Computed values

Calculations on In3Ru (P4_2/mnm) with AM05 yield an average volume per atom of 22.0 Å3/atom.